DFT results

MoPt2 (Immm) | PBEsol+SOC | energy below which phonons contribute half of the electrical resistivity at 77 K: 14 meV
FeSn(PO$_4$)$_2$ (P2$_1$/m) | r2SCAN+U | mean force-constant self-term for Fe: 161 N/m | mean force-constant self-term for Sn: 423 N/m | mean force-constant self-term for P: 998 N/m | mean force-constant self-term for O: 350 N/m
Ba$_5$(BO$_3$)$_3$Br (C222$_1$) | r²SCAN (remark: signs depend on the cell's orientation) | linear electro-optic coefficient r$_{52}$: -0.07 pm/V | linear electro-optic coefficient r$_{41}$: -0.05 pm/V | linear electro-optic coefficient r$_{63}$: 0.03 pm/V
Pd$_7$Ga$_3$ (C2/m) | r²SCAN | slope of ω(P) for the highest-energy phonon: 3.0 cm-1/GPa | Gruneisen parameter of the highest phonon mode: 2.27 | lowest mode gamma of vibrations at 50 cm-1 or higher: 1.0 | bulk modulus (K): 166 GPa
tin selenohypodiphosphate (P2$_1$/c), n-type carriers | r2SCAN+SOC | 600 K Seebeck coefficient when doped to 1e+18 carriers per cubic centimeter: -591 μV K⁻¹ | 600 K Seebeck coefficient when doped to 1e+19 carriers per cubic centimeter: -393 μV K⁻¹ | 600 K Seebeck coefficient when doped to 1e+20 carriers per cubic centimeter: -196 μV K⁻¹ | 600 K Seebeck coefficient when doped to 1e+21 carriers per cubic centimeter: -48 μV K⁻¹
Ba6Ga5O (R-3c) | r²SCAN | Ba-projected mean phonon frequency: 74 cm^-1 | Ga-projected mean phonon frequency: 114 cm^-1 | O-projected mean phonon frequency: 209 cm^-1
SrCuSbS$_3$ (P2$_1$/m) | r²SCAN (remark: has imaginary modes; without LO-TO splitting) | highest phonon wavenumber at q = 0 (without LO–TO splitting): 279 cm^-1
CsCa(CO$_3$)F (P-62m), n-type carriers | HSE06+SOC | peak thermoelectric power factor per relaxation time at room temperature: 3.1 ×10¹⁰ W/(m K² s) | peak thermoelectric power factor per relaxation time at 600 K: 8.4 ×10¹⁰ W/(m K² s) | peak thermoelectric power factor per relaxation time at 900 K: 14 ×10¹⁰ W/(m K² s)
NiAs-type magnesium telluride (P6$_3$/mmc), hole carriers | HSE06+SOC | 900 K Seebeck coefficient when doped to 1e+18 carriers per cubic centimeter: 644 μV K⁻¹ | 900 K Seebeck coefficient when doped to 1e+19 carriers per cubic centimeter: 450 μV K⁻¹ | 900 K Seebeck coefficient when doped to 1e+20 carriers per cubic centimeter: 260 μV K⁻¹ | 900 K Seebeck coefficient when doped to 1e+21 carriers per cubic centimeter: 108 μV K⁻¹
K$_2$Pb$_3$(CO$_3$)$_3$F$_2$ (P6$_3$/mmc) | r2SCAN and r2SCAN+rVV10 | ε(0): 25
ZrO2 (Pca21), electrons | PBEsol on HSE06 bands+SOC | carrier drift mobility in the a direction at room temperature: 4.1 cm² V⁻¹ s⁻¹ | b-axis drift mobility (300 K): 4.1 cm² V⁻¹ s⁻¹ | carrier drift mobility in the c direction at room temperature: 8.1 cm² V⁻¹ s⁻¹
WO3 (Pbcn) | r²SCAN | formation energy from the elements: -2.3 eV/atom [experimental value: WO3 (P21/c): formation enthalpy -200.84 kcal/mol (298 K, yellow form)]
clinopyroxene zinc metasilicate (C2/c), n-type carriers | HSE06+SOC | 600 K Seebeck coefficient when doped to 1e+18 carriers per cubic centimeter: -473 μV K⁻¹ | 600 K Seebeck coefficient when doped to 1e+19 carriers per cubic centimeter: -278 μV K⁻¹ | 600 K Seebeck coefficient when doped to 1e+20 carriers per cubic centimeter: -109 μV K⁻¹
inverse spinel nickel ferrite (Imma), T/K = 300 | r2SCAN+U | median mean free path (MFP) of heat-conducting phonons: 180 nm | median group velocity v$_g$ of the heat carriers: 3.9 km/s | median lifetime of heat-carrying phonons: 36 ps
lithium tetrafluoroantimonate (P2$_1$3) | HSE | electronic part of the relative permittivity (ε$_{el}$): 2.48 | RI: 1.57 | birefringence magnitude: 0.000 | reflectivity below the band gap: 0.050 | electronic dipole polarizability: 6.32 Å³ per formula unit
Yb2Si2O7 (C2/m), at 600 K | r²SCAN | κ$_L$: 3.7 W/m·K | lattice contribution to thermal conductivity in the isotopically pure limit: 3.7 W/m·K | polycrystalline lattice thermal conductivity (100 nm grain size): 2.8 W/m·K | lattice component of thermal diffusivity: 1.3 mm²/s | constant-volume volumetric heat capacity ρc_v: 2.90 MJ/(m³ K) | anharmonic phonon linewidth as a percentage of phonon frequency (weighted by heat capacity): 4.4
Cd$_2$GeAs$_4$ (Pnma), hole carriers | HSE06+SOC | 900 K Seebeck coefficient when doped to 1e+18 carriers per cubic centimeter: 141 μV K⁻¹ | 900 K Seebeck coefficient when doped to 1e+19 carriers per cubic centimeter: 373 μV K⁻¹ | 900 K Seebeck coefficient when doped to 1e+20 carriers per cubic centimeter: 209 μV K⁻¹ | 900 K Seebeck coefficient when doped to 1e+21 carriers per cubic centimeter: 91 μV K⁻¹
Ti$_6$ON$_2$ (P-31m) | r²SCAN | plasma energy ħω_p along a: 2.7 eV | plasma energy along the c axis: 3.7 eV
Li$_2$SnTeO$_6$ (Pnn2), T/K = 300 | r²SCAN | upper cut-off frequency enclosing 50% of the integrated spectral thermal conductivity κ(ω) for 100 nm grains: 67 cm^-1 | upper cut-off frequency enclosing 90% of the integrated spectral thermal conductivity κ(ω) for 100 nm grains: 231 cm^-1
Sr$_2$CaTe$_3$ (P-3m1) | r2SCAN+SOC | thermoelectric power of the undoped crystal at 900 K: -304 μV K⁻¹
Sr2Bi2O5 (Pnma), at 300 K | r²SCAN | median velocity of phonons carrying heat along the worst-conducting direction: 1.2 km/s | median lifetime of the phonons responsible for heat conduction along the hardest heat-flow direction: 24 ps
Zn2TeS (Cm), holes | HSE06+SOC | 900 K Seebeck coefficient when doped to 1e+18 carriers per cubic centimeter: 647 μV K⁻¹ | 900 K Seebeck coefficient when doped to 1e+19 carriers per cubic centimeter: 449 μV K⁻¹ | 900 K Seebeck coefficient when doped to 1e+20 carriers per cubic centimeter: 254 μV K⁻¹ | 900 K Seebeck coefficient when doped to 1e+21 carriers per cubic centimeter: 71 μV K⁻¹
beta-SnS (Cmcm), S 2p core level, reference: 2H-TaS2, in space group 194 | r²SCAN | VBM-referenced binding energy (BE): 161.28 eV | BE shift: 0.47 eV | initial-state BE shift: 0.50 eV | final-state screening contribution to the chemical shift: -0.03 eV
BaRu$_2$Ge$_2$ (Fddd) | r2SCAN+SOC (remark: The undoped crystal's own electrons and holes change the coefficient by 10 μV/K or more up to 10²¹ per cm³ at 300 K, up to 10²¹ at 600 K and up to 10²¹ at 900 K, and the second set's often at heavier doping and lower temperature too. Those values hang on the overlap, and on giving electrons and holes the same relaxation time. HSE06 gives these bands no gap) | undoped thermopower at room temperature with ∇T along a: -11 μV K⁻¹ | undoped thermopower at 600 K with ∇T along a: -42 μV K⁻¹ | undoped thermopower at 900 K with ∇T along a: -67 μV K⁻¹ | undoped b-axis Seebeck coefficient at room temperature: 49 μV K⁻¹ | undoped b-axis Seebeck coefficient at 600 K: 56 μV K⁻¹ | undoped b-axis Seebeck coefficient at 900 K: 55 μV K⁻¹
tritin tetroxide (P4$_2$/mbc) | r²SCAN | Sn c-axis RMS displacement at 298 K: 0.091 Å | Sn RMS displacement ⊥ c at 298 K: 0.104 Å | O c-axis RMS displacement at 298 K: 0.087 Å | O RMS displacement ⊥ c at 298 K: 0.119 Å
SrCd$_2$As$_2$ (P-3m1) | r2SCAN+rVV10 | average volume per atom: 25 Å^3/atom
Cr$_3$AlC$_2$ (P6$_3$/mmc) | r²SCAN | Cr-projected mean phonon frequency: 251 cm^-1 | Al-projected mean phonon frequency: 243 cm^-1 | C-projected mean phonon frequency: 589 cm^-1
Ca$_2$CuZn$_2$P$_3$ (P6$_3$/mmc) | HSE06+SOC | S$_{undoped}$(600 K) with DOS scattering: 586 μV K⁻¹ | S$_{undoped}$(900 K) with DOS scattering: 431 μV K⁻¹
Ga$_3$O$_3$(AsO$_4$) (R3m) | r²SCAN | F$_{vib}$(50 K): 75 meV atom⁻¹ | F$_{vib}$(100 K): 74 meV atom⁻¹ | F$_{vib}$(200 K): 65 meV atom⁻¹ | F$_{vib}$(298 K): 50 meV atom⁻¹ | F$_{vib}$(600 K): -32 meV atom⁻¹ | F$_{vib}$(1000 K): -195 meV atom⁻¹
TbH2Br (R-3m) | r2SCAN+rVV10 | maximum phonon frequency: 1342 cm^-1 | maximum ω$_{LO}$(Γ): 1342 cm^-1 | phonon band centre: 569 cm^-1 | T$_D$ derived from the average phonon frequency: 1091 K | widest gap in the phonon density of states: 228 cm^-1 | zero-point energy: 105.8 meV atom⁻¹
lithium dihydrogen arsenate (Pna2$_1$) | r²SCAN | rms displacement of Li along the a axis at 298 K: 0.128 Å | √⟨u_b²⟩ of Li at 298 K: 0.124 Å | Li c-axis RMS displacement at 298 K: 0.128 Å | rms displacement of H along the a axis at 298 K: 0.172 Å | √⟨u_b²⟩ of H at 298 K: 0.162 Å | H c-axis RMS displacement at 298 K: 0.163 Å
ZnSb2O4 (P42/mbc), electrons | r2SCAN+SOC | peak thermoelectric power factor per relaxation time at room temperature: 12 ×10¹⁰ W/(m K² s) | peak thermoelectric power factor per relaxation time at 600 K: 23 ×10¹⁰ W/(m K² s) | peak thermoelectric power factor per relaxation time at 900 K: 32 ×10¹⁰ W/(m K² s)